Simulation summary

1. BaPdZn2 (R-3m), +1.2% biaxial strain in the (0001) plane: OFR2 computed band gap 0.00 eV
2. HfTaNbC3 (P3m1), -1.2% biaxial strain in the (11-20) plane: DFT (PBEsol) computed band gap 0.00 eV
3. orthorhombic Ba2MgCd3Ge4 (C222, #21), +0.5% (001) biaxial strain: HSE06 hybrid DFT computed band gap 0.00 eV
4. trigonal Ti3S3Se2Te (P3m1, #156): HSE06 hybrid DFT computed band gap 0.00 eV